Simulation summary

Calculations on Zn<sub>4</sub>MnS<sub>5</sub> (#8) with r2SCAN shifted to the HSE06 gap yield a n(0) of 2.28, an optical permittivity ε<sub>opt</sub> of 5.19, a refractive index at 589 nm of 2.37, a long-wavelength refractive-index anisotropy of 0.018, a Δn(589 nm) of 0.025 and an Abbe number V<sub>d</sub> of 19.
With r2SCAN+rVV10 shifted to the HSE06 gap, we obtain for C<sub>16</sub>H<sub>16</sub>Br<sub>2</sub>O<sub>4</sub>S<sub>2</sub> (#15) a n(0) of 1.78, an optical permittivity ε<sub>opt</sub> of 3.16, a refractive index at 589 nm of 1.82, a long-wavelength refractive-index anisotropy of 0.198, a Δn(589 nm) of 0.226 and an Abbe number V<sub>d</sub> of 29.
Calculations on TeSe<sub>2</sub> (#166) with r2SCAN+rVV10 shifted to the HSE06 gap yield a n(0) of 4.88, an optical permittivity ε<sub>opt</sub> of 23.9, a refractive index at 589 nm of 5.37, a long-wavelength refractive-index anisotropy of 0.459, a Δn(589 nm) of 0.402 and an E<sub>onset</sub> (direct absorption, α = 1/μm) of 0.83 eV.
Calculations on Cs<sub>2</sub>Na<sub>2</sub>NpSe<sub>4</sub> (#12) with r2SCAN+rVV10 shifted to the HSE06 gap yield a n(0) of 2.13, an optical permittivity ε<sub>opt</sub> of 4.54, a refractive index at 589 nm of 2.29, a long-wavelength refractive-index anisotropy of 0.137, a Δn(589 nm) of 0.231 and an E<sub>onset</sub> (direct absorption, α = 1/μm) of 2.40 eV.
Calculations on K<sub>2</sub>TlCrCl<sub>6</sub> (#14) with r2SCAN+U+rVV10 shifted to the HSE06 gap yield a n(0) of 1.85, an optical permittivity ε<sub>opt</sub> of 3.42, a refractive index at 589 nm of 1.92, a long-wavelength refractive-index anisotropy of 0.020, a Δn(589 nm) of 0.026 and an Abbe number V<sub>d</sub> of 15.
With r2SCAN shifted to the HSE06 gap, we obtain for KLi<sub>3</sub>PbO<sub>4</sub> (#2) a n(0) of 1.90, an optical permittivity ε<sub>opt</sub> of 3.60, a refractive index at 589 nm of 1.97, a long-wavelength refractive-index anisotropy of 0.088, a Δn(589 nm) of 0.098 and an Abbe number V<sub>d</sub> of 14.
With r2SCAN+rVV10 shifted to the HSE06 gap, we obtain for LiGaI<sub>3</sub> (#11) a n(0) of 2.15, an optical permittivity ε<sub>opt</sub> of 4.64, a refractive index at 589 nm of 2.26, a long-wavelength refractive-index anisotropy of 0.046, a Δn(589 nm) of 0.025 and an Abbe number V<sub>d</sub> of 13.
With r2SCAN shifted to the HSE06 gap, we obtain for Ag<sub>3</sub>SbS<sub>4</sub> (#121) a n(0) of 2.76, an optical permittivity ε<sub>opt</sub> of 7.62, a refractive index at 589 nm of 3.17, a long-wavelength refractive-index anisotropy of 0.032, a Δn(589 nm) of 0.019 and an E<sub>onset</sub> (direct absorption, α = 1/μm) of 1.19 eV.
With r2SCAN+rVV10 shifted to the HSE06 gap, we obtain for Ta<sub>3</sub>SeCl<sub>7</sub> (#156) a n(0) of 2.47, an optical permittivity ε<sub>opt</sub> of 6.12, a refractive index at 589 nm of 2.21, a long-wavelength refractive-index anisotropy of 0.363, a Δn(589 nm) of 0.286 and an E<sub>onset</sub> (direct absorption, α = 1/μm) of 1.64 eV.
Calculations on LaBi4Fe5O15 (P1) with r2SCAN+U shifted to the HSE06 gap yield a n(0) of 2.43, an optical permittivity ε<sub>opt</sub> of 5.93, a refractive index at 589 nm of 2.56, a long-wavelength refractive-index anisotropy of 0.086, a Δn(589 nm) of 0.109 and an Abbe number V<sub>d</sub> of 14.
With r2SCAN shifted to the HSE06 gap, we obtain for Ca<sub>3</sub>AlN<sub>3</sub> (#14) a n(0) of 2.24, an optical permittivity ε<sub>opt</sub> of 5.03, a refractive index at 589 nm of 2.35, a long-wavelength refractive-index anisotropy of 0.025, a Δn(589 nm) of 0.038 and an Abbe number V<sub>d</sub> of 16.
Calculations on C<sub>16</sub>H<sub>13</sub>FN<sub>2</sub>O<sub>2</sub> (#2) with r2SCAN+rVV10 shifted to the HSE06 gap yield a n(0) of 1.75, an optical permittivity ε<sub>opt</sub> of 3.08, a refractive index at 589 nm of 1.80, a long-wavelength refractive-index anisotropy of 0.271, a Δn(589 nm) of 0.317 and an Abbe number V<sub>d</sub> of 20.
With r2SCAN shifted to the HSE06 gap, we obtain for InGaF<sub>4</sub> (#12) a n(0) of 1.80, an optical permittivity ε<sub>opt</sub> of 3.26, a refractive index at 589 nm of 1.87, a long-wavelength refractive-index anisotropy of 0.144, a Δn(589 nm) of 0.205 and an Abbe number V<sub>d</sub> of 15.
Calculations on K<sub>3</sub>RhF<sub>6</sub> (#12) with r2SCAN shifted to the HSE06 gap yield a n(0) of 1.49, an optical permittivity ε<sub>opt</sub> of 2.21, a refractive index at 589 nm of 1.50, a long-wavelength refractive-index anisotropy of 0.006, a Δn(589 nm) of 0.007 and an Abbe number V<sub>d</sub> of 65.
Calculations on Ba<sub>2</sub>Ag<sub>5</sub>CmS<sub>6</sub> (#12) with r2SCAN shifted to the HSE06 gap yield a n(0) of 2.52, an optical permittivity ε<sub>opt</sub> of 6.36, a refractive index at 589 nm of 2.72, a long-wavelength refractive-index anisotropy of 0.088, a Δn(589 nm) of 0.098 and an E<sub>onset</sub> (direct absorption, α = 1/μm) of 2.52 eV.
With r2SCAN+U shifted to the HSE06 gap, we obtain for FeSnF<sub>6</sub> (#2) a n(0) of 1.49, an optical permittivity ε<sub>opt</sub> of 2.23, a refractive index at 589 nm of 1.51, a long-wavelength refractive-index anisotropy of 0.010, a Δn(589 nm) of 0.013 and an E<sub>onset</sub> (direct absorption, α = 1/μm) of 3.86 eV.
With r2SCAN shifted to the HSE06 gap, we obtain for Pb<sub>4</sub>InSb<sub>3</sub>O<sub>13</sub> (#160) a n(0) of 2.19, an optical permittivity ε<sub>opt</sub> of 4.80, a refractive index at 589 nm of 2.28, a long-wavelength refractive-index anisotropy of 0.014, a Δn(589 nm) of 0.016 and an E<sub>onset</sub> (direct absorption, α = 1/μm) of 2.98 eV.
With r2SCAN shifted to the HSE06 gap, we obtain for SrEuGe<sub>2</sub>N<sub>4</sub> (#82) a n(0) of 2.26, an optical permittivity ε<sub>opt</sub> of 5.09, a refractive index at 589 nm of 2.35, a long-wavelength refractive-index anisotropy of 0.121, a Δn(589 nm) of 0.138 and an E<sub>onset</sub> (direct absorption, α = 1/μm) of 3.01 eV.
Calculations on Th<sub>2</sub>(CN<sub>2</sub>)N<sub>2</sub> (#139) with r2SCAN shifted to the HSE06 gap yield a n(0) of 2.34, an optical permittivity ε<sub>opt</sub> of 5.49, a refractive index at 589 nm of 2.45, a long-wavelength refractive-index anisotropy of 0.243, a Δn(589 nm) of 0.270 and an E<sub>onset</sub> (direct absorption, α = 1/μm) of 2.88 eV.
With r2SCAN shifted to the HSE06 gap+SOC, we obtain for Ba<sub>3</sub>Sc<sub>2</sub>Bi<sub>4</sub> (#12) a n(0) of 3.53, an optical permittivity ε<sub>opt</sub> of 12.4, a refractive index at 589 nm of 3.30, a long-wavelength refractive-index anisotropy of 0.414, a Δn(589 nm) of 0.550 and an E<sub>onset</sub> (direct absorption, α = 1/μm) of 0.81 eV.
Calculations on Na<sub>2</sub>USb<sub>2</sub>S<sub>6</sub> (#12) with r2SCAN+rVV10 shifted to the HSE06 gap yield a n(0) of 2.61, an optical permittivity ε<sub>opt</sub> of 6.80, a refractive index at 589 nm of 2.81, a long-wavelength refractive-index anisotropy of 0.393, a Δn(589 nm) of 0.512 and an E<sub>onset</sub> (direct absorption, α = 1/μm) of 2.88 eV.
Calculations on C<sub>2</sub>H<sub>4</sub>N<sub>4</sub>S (#14) with r2SCAN+rVV10 shifted to the HSE06 gap yield a n(0) of 1.87, an optical permittivity ε<sub>opt</sub> of 3.48, a refractive index at 589 nm of 1.91, a long-wavelength refractive-index anisotropy of 0.302, a Δn(589 nm) of 0.337 and an Abbe number V<sub>d</sub> of 24.
With r2SCAN+rVV10 shifted to the HSE06 gap, we obtain for W<sub>2</sub>MoTe<sub>4</sub>Se<sub>2</sub> (#156) a n(0) of 3.75, an optical permittivity ε<sub>opt</sub> of 14.0, a refractive index at 589 nm of 4.49, a long-wavelength refractive-index anisotropy of 0.817, a Δn(589 nm) of 1.139 and an E<sub>onset</sub> (direct absorption, α = 1/μm) of 1.36 eV.
Calculations on Sr<sub>2</sub>NpZrS<sub>6</sub> (#14) with r2SCAN+rVV10 shifted to the HSE06 gap yield a n(0) of 2.50, an optical permittivity ε<sub>opt</sub> of 6.27, a refractive index at 589 nm of 2.71, a long-wavelength refractive-index anisotropy of 0.043, a Δn(589 nm) of 0.067 and an E<sub>onset</sub> (direct absorption, α = 1/μm) of 2.63 eV.